Computed values

Sr2MgIrO6 (Fm-3m), +2% biaxial strain in the (111) plane, other dimensions held; DFT-PBE; calculated electronic band gap 0.00 eV
TiIrBr6 (C2); DFT-PBEsol; magnetic moment 0.12 μB/atom
Li2CuCl3 (P-3m1); DFT-PBEsol; average volume per atom 16.0 Å³ per atom
Sr2SnZrO6 (Pmm2); HSE06@PBE; calculated direct gap Eg,dir 4.762 eV
Ta2Ru2IrCo3 (C2/m), -1.5% biaxial strain in the (001) plane; DFT-PBEsol; electronic density of states near the Fermi level (within about 0.2 eV) 0.954 states/eV per atom; energy difference ΔE with respect to the unstrained lattice 12.47 meV atom⁻¹; mean biaxial stress (tension positive) -10.33 GPa
HfZr2CN2 (P3m1), at 8 GPa; DFT-PBE; calculated electronic band gap 0.00 eV
Li4BaN2 (I41/amd); PBE+D3(BJ); orientationally averaged effective hole mass (harmonic average) 2.005 m₀
ZnCuO2 (P4/mmm), on the lattice of ZnCdO2; DFT-PBEsol; DOS(EF) 0.451 states/eV per atom; ⟨vF⟩ 4.033 10⁵ m/s; maximum site-projected spin moment 0.000 μ_B
nickel dioxide, two-dimensional crystal, -1.5% biaxial strain in its plane; DFT-HSE06; E_vac − E_CBM 6.70 eV
Rb4TiSe4 (P-43m); DFT (LDA) (remark: without LO-TO splitting); top zone-centre optical mode 341 cm-1
hafnium titanate (P21/c), +6.75% shear strain between [001] and [010]; DFT-PBE; average nearest-neighbor distance 1.981 Å; minimum first-shell distance around Ti 1.927 Å; longest Ti–neighbour distance in the first coordination sphere 2.108 Å
HfMoSi2C4 (P3m1), -3% biaxial strain in the (0001) plane; RPBE (remark: doubtful); electronic density of states near the Fermi level (within about 0.2 eV) 0.257 states/eV per atom
Co3PtSi4 (R3); DFT-PBE; electronic density of states near the Fermi level (within about 0.2 eV) 0.428 states/eV per atom
NbW3 (P4/mmm); SevenNet-0 (machine-learned potential); average volume per atom 16.6 Å³ per atom
Pb2MgBr6 (P-3m1); WC; heat of formation -1.23 eV atom⁻¹
PbZnTe2, sheet, +0.5% biaxial strain in its plane; PET-MAD-S 1.6 (machine-learned potential); energy difference ΔE with respect to the unstrained lattice 0.422 meV atom⁻¹; average in-plane stress (tensile positive) 0.327 N/m
GdLaBr6, sheet; DFT-HSE06; maximum site-projected spin moment 6.864 μ_B
Mn5Co4Pt (P4/mmm); DFT-PBEsol; electronic density of states near the Fermi level (within about 0.2 eV) 0.756 states/eV per atom; spin polarization near EF 74.18 %; maximum site-projected spin moment 3.306 μ_B
gray antimony (Sb); DFT-PBE (remark: doubtful); electronic density of states near the Fermi level (within about 0.2 eV) 0.087 states/eV per atom
Rb2KCrF7 (P4/mbm); PBE+U; lattice parameter along the a axis 8.236 Å; c-axis lattice parameter 5.895 Å
TaMo3S5Se3 (P3m1), +1% biaxial strain in the (0001) plane; r²SCAN+D3(BJ); strain along the (0001) plane normal -0.388 %
zinc metasilicate (Imm2), -3% uniaxial strain along [010]; rigid-ion Morse (force field); energy difference ΔE with respect to the unstrained lattice 6.427 meV atom⁻¹; σ_uniaxial (tensile > 0) -7.671 GPa
Bi2MnAlO6 (P4/mmm); DFT (LDA); spin polarization near EF -59.05 %
platinum dialuminide (I4/mmm), -3% biaxial strain in the (001) plane; DFT (LDA); electronic density of states near the Fermi level (within about 0.2 eV) 0.224 states/eV per atom; ⟨vF⟩ 9.774 10⁵ m/s